CuLa2TlTe4 (No. 63) was studied in r2SCAN+rVV10, where its ρ_calc equals 6.50 g/cm3, its energy relative to competing phases equals 41 meV atom⁻¹ and its energy of cohesion equals 4.36 eV per atom. Within DFT-r2SCAN, AuIrLi2 (No. 44) is found to have a ρ_calc of 11.82 g/cm3 and a density of states at the Fermi level of 0.349 per eV per atom. ZrHgTe (No. 129) was studied in r2SCAN+rVV10, where its ρ_calc equals 9.87 g/cm3, its energy relative to competing phases equals 145 meV atom⁻¹, its energy of cohesion equals 3.65 eV per atom and its density of states at the Fermi level equals 0.78 per eV per atom. Within r2SCAN+rVV10, HgTaS2 (Pbcm) is found to have a ρ_calc of 8.60 g/cm3 and a density of states at the Fermi level of 0.442 per eV per atom. BiCa2O2Br3 (No. 63) was studied in PBE+D3, where its ρ_calc equals 4.93 g/cm3. Au2Ca (No. 139) was studied in DFT-r2SCAN, where its ρ_calc equals 11.24 g/cm3, its energy relative to competing phases equals 56 meV atom⁻¹, its energy of cohesion equals 3.68 eV per atom and its density of states at the Fermi level equals 0.35 per eV per atom. NO2Cl (No. 59) was studied in optB86b-vdW, where its ρ_calc equals 1.82 g/cm3 and its energy relative to competing phases equals 39 meV atom⁻¹. Ga2Ir3Y (No. 191) was studied in DFT-r2SCAN, where its ρ_calc equals 13.08 g/cm3, its energy relative to competing phases equals 17 meV atom⁻¹, its energy of cohesion equals 5.90 eV per atom and its density of states at the Fermi level equals 0.48 per eV per atom. Na2SbAsTe4 (P1) was studied in DFT-r2SCAN, where its ρ_calc equals 4.95 g/cm3, its energy relative to competing phases equals 27 meV atom⁻¹ and its energy of cohesion equals 2.55 eV per atom. Within r2SCAN+rVV10, BiHgLi6 (No. 187) is found to have a ρ_calc of 4.62 g/cm3, an energy relative to competing phases of 71 meV atom⁻¹, an energy of cohesion of 2.00 eV per atom and a density of states at the Fermi level of 0.22 per eV per atom. SbSCl (No. 12) was studied in r2SCAN+D4, where its ρ_calc equals 4.06 g/cm3 and its energy relative to competing phases equals 23 meV atom⁻¹. Cr3Si-type Nb3Sb was studied in DFT-r2SCAN, where its ρ_calc equals 9.03 g/cm3, its energy relative to competing phases equals -157 meV atom⁻¹, its energy of cohesion equals 5.82 eV per atom and its density of states at the Fermi level equals 0.33 per eV per atom. In experiments on it, the density is 8.83 g/cm³ (β-W). NiAs2 (No. 225) was studied in DFT-PBEsol, where its ρ_calc equals 7.18 g/cm3 and its density of states at the Fermi level equals 0.30 per eV per atom. In experiments on NiAs2 (phase not stated), the density is 7.1 g/cm³. NaAuH3 (C2/m) was studied in DFT-r2SCAN, where its ρ_calc equals 6.45 g/cm3, its energy relative to competing phases equals 55 meV atom⁻¹ and its energy of cohesion equals 2.43 eV per atom. CdAc2O4 (No. 137) was studied in DFT-r2SCAN, where its ρ_calc equals 8.65 g/cm3 and its energy of cohesion equals 5.67 eV per atom. Within r2SCAN+D4, NbS2Br2 (No. 12) is found to have a ρ_calc of 4.25 g/cm3 and an energy relative to competing phases of -47 meV atom⁻¹. Within DFT-r2SCAN, Nb12GaGe2Te (Fm-3) is found to have a ρ_calc of 8.68 g/cm3, an energy of cohesion of 5.92 eV per atom and a density of states at the Fermi level of 1.203 per eV per atom. Mo2Ta5 (No. 139) was studied in DFT-r2SCAN, where its ρ_calc equals 15.08 g/cm3, its energy relative to competing phases equals 26 meV atom⁻¹, its energy of cohesion equals 7.41 eV per atom and its density of states at the Fermi level equals 0.97 per eV per atom. YThSbTe (R3m) was studied in DFT-r2SCAN, where its ρ_calc equals 7.67 g/cm3, its energy relative to competing phases equals 37 meV atom⁻¹, its energy of cohesion equals 5.02 eV per atom and its density of states at the Fermi level equals 0.63 per eV per atom. SnSe (P21/m) was studied in vdW-DF-cx, where its ρ_calc equals 6.32 g/cm3 and its energy relative to competing phases equals -86 meV atom⁻¹. When SnSe (orthorhombic, Pnma) is measured, the density is 6.179 g/cm³ (300 K). MoIr (P4/mmm) was studied in DFT-r2SCAN, where its ρ_calc equals 16.22 g/cm3, its energy relative to competing phases equals 23 meV atom⁻¹, its energy of cohesion equals 6.68 eV per atom and its density of states at the Fermi level equals 0.46 per eV per atom. Within DFT-r2SCAN, InScRb2O4 (No. 10) is found to have a ρ_calc of 5.42 g/cm3, an energy relative to competing phases of 23 meV atom⁻¹ and an energy of cohesion of 4.72 eV per atom. Within DFT-r2SCAN, SnGa3Ba (No. 107) is found to have a ρ_calc of 6.19 g/cm3, an energy relative to competing phases of 18 meV atom⁻¹, an energy of cohesion of 3.23 eV per atom and a density of states at the Fermi level of 0.23 per eV per atom. Within DFT-r2SCAN, ZnPd2Sb (No. 225) is found to have a ρ_calc of 10.13 g/cm3, an energy relative to competing phases of 143 meV atom⁻¹, an energy of cohesion of 3.42 eV per atom and a density of states at the Fermi level of 0.32 per eV per atom.